DFT results

- VPd$_3$ in No. 221, +2.4% biaxial strain parallel to (111), zero out-of-plane strain: DFT-r2SCAN (remark: not the ground state) mean nearest-neighbour (NN) spacing 2.763 Å, smallest first-neighbour distance of palladium 2.763 Å, maximum first-shell bond length around palladium 2.807 Å
- rutile-type zirconium(IV) oxide, +3% biaxial strain parallel to (001), zero out-of-plane strain: DFT-r2SCAN mean nearest-neighbour (NN) spacing 2.129 Å, smallest first-neighbour distance of oxygen 2.129 Å, maximum first-shell bond length around oxygen 2.177 Å